Calculated properties

1. Al$_6$InSb$_7$ in #160, neutral missing Al atom (site 6 of 6), 42-atom simulation cell, with respect to the elemental phases: BEEF-vdW (remark: doubtful: it includes the strain energy of another functional's geometry) energy of formation 2.20 eV
2. Zr3CoAl3Sn2 in P31m, neutral Al vacancy, 27-atom cell, from the pure elements: HSE06 hybrid DFT (remark: doubtful: it includes the strain energy of another functional's geometry) energy of formation 2.25 eV
3. AlPdPt$_2$ in #127, neutral Pd-on-Al antisite, 32-atom simulation cell, with respect to the elemental phases: r²SCAN+SOC (remark: doubtful: it includes the strain energy of another functional's geometry) energy of formation 3.12 eV
4. Au$_2$MoNi in #99, neutral missing Mo atom, 32-atom simulation cell, with respect to the elemental phases: DFT (PBEsol) energy of formation 1.84 eV
5. Cd$_5$PbS$_2$Se$_4$ in #8, neutral H in an interstitial position, 36-atom simulation cell, with respect to the elemental phases: GAM (remark: doubtful: it includes the strain energy of another functional's geometry) energy of formation 1.30 eV
6. S$_3$Sr$_2$Y in #164, neutral Xe in an interstitial position, 24-atom simulation cell, with respect to the elemental phases: SOGGA (remark: doubtful: it includes the strain energy of another functional's geometry) energy of formation 6.45 eV
7. Co$_3$Cu$_2$ in #8, neutral missing Co atom (site 6 of 6), 30-site supercell, μ_Cu at the Cu-rich limit: r²SCAN+rVV10 (remark: doubtful: it includes the strain energy of another functional's geometry) energy of formation 1.64 eV
8. Bi$_2$Sc$_6$Zn in #189, neutral Zn-on-Bi antisite, 27-atom simulation cell, with respect to the elemental phases: DFT (PBEsol) energy of formation 1.67 eV
9. manganese tungsten oxide in #63, neutral missing Mn atom, 36-atom simulation cell, with respect to the elemental phases: MS-PBEl (remark: not the ground state; doubtful: it includes the strain energy of another functional's geometry) energy of formation 2.61 eV
10. AlGe$_7$Zr$_4$ in #5, neutral Al-on-Ge antisite (site 2 of 5), 48-atom simulation cell, with respect to the elemental phases: SevenNet-0 (machine-learned potential) energy of formation 0.02 eV
11. Au$_6$BaSi$_8$ in #148, neutral missing Au atom, 30-atom simulation cell, with respect to the elemental phases: DFT (PBEsol) energy of formation 1.24 eV
12. La$_2$Te$_5$ in #63, neutral missing Te atom (site 2 of 5), 28-site supercell, μ_La at the La-rich limit: r²SCAN+D3(BJ) energy of formation 1.41 eV
13. Pb2AlTaO6 in Fm-3m, neutral O interstitial, 30-atom cell, from the pure elements: DFT (PBEsol) energy of formation 1.82 eV
14. IrLa$_2$Pt$_3$Si$_4$ in #115, neutral La-on-Pt antisite (4-fold site), 40-atom simulation cell, with respect to the elemental phases: DFT (PBEsol) energy of formation 3.45 eV
15. Fe$_4$Ni$_7$Pd in #2, neutral missing Ni atom (site 1 of 4), 24-atom simulation cell, with respect to the elemental phases: vdW-DF-cx (remark: doubtful: it includes the strain energy of another functional's geometry) energy of formation 1.93 eV
16. ordered NbWS$_{0.5}$Te$_{3.5}$ in #156, neutral Te self-interstitial, 36-atom simulation cell, with respect to the elemental phases: r²SCAN+rVV10 (remark: doubtful: the cell, or its vacuum, may be too small for this result) energy of formation 2.03 eV
17. Cd$_5$PbSe$_6$ in #146, neutral missing Se atom (site 3 of 4), 24-atom simulation cell, with respect to the elemental phases: r2SCAN meta-GGA energy of formation 2.67 eV
18. HfSe$_2$TaTe$_2$ in #2, neutral missing Te atom (next to 1 Hf and 2 Ta), 24-atom simulation cell, with respect to the elemental phases: HSE06+D3(BJ) (remark: doubtful: it includes the strain energy of another functional's geometry) energy of formation 2.61 eV
19. Cl$_3$H$_2$ILa$_2$ in #156, neutral F in an interstitial position, 32-atom simulation cell, with respect to the elemental phases: r²SCAN+rVV10 (remark: doubtful: it includes the strain energy of another functional's geometry) energy of formation -1.45 eV
20. Ba$_2$CoLa$_2$O$_{12}$Te$_2$ in #148, neutral Co-on-La antisite, 38-atom simulation cell, with respect to the elemental phases: r2SCAN meta-GGA energy of formation 9.36 eV
21. AlAu$_4$Ba$_2$Ge$_3$ in #115, neutral Ba self-interstitial, 30-atom simulation cell, with respect to the elemental phases: PET-OMAD-S (machine-learned potential) energy of formation 2.82 eV
22. Cd5ZnS4Te2 in P3m1, neutral S vacancy (site 1 of 4), 36-atom cell, from the pure elements: r2SCAN meta-GGA energy of formation 3.25 eV
23. HfSSe$_3$Sn, neutral missing Se atom (site 3 of 3) in a sheet, 24-atom simulation cell, with respect to the elemental phases: LAK (remark: doubtful: it includes the strain energy of another functional's geometry) energy of formation 1.05 eV
24. Nb$_4$PdTa$_5$ in #123, neutral Pd-on-Nb antisite (8-fold site), 40-atom simulation cell, with respect to the elemental phases: r²SCAN+SOC (remark: doubtful: it includes the strain energy of another functional's geometry) energy of formation -1.05 eV